Formula; Space group; System; Functional; Remark; Result
YScAl₄; #216; magnesium substitutional on scandium, on 1 of 8 sublattice sites; vdW-DF3-opt1; doubtful: it includes the strain energy of another functional's geometry; energy of substitution 1.39 eV
LaY₃Zn₃Ga; #160; -; rVV10; -; calculated band gap 0.00 eV
Pd₈AuSn₆ (10-11) surface; #148; 12.4-Å-thick slab; DFT (PBEsol); -; specific surface energy 1.17 J/m^2
CdZn3S3Te; R3m; neutral Zn interstitial, 32-atom cell; HSE06 hybrid DFT; -; largest host-atom relaxation distance 1.454 angstrom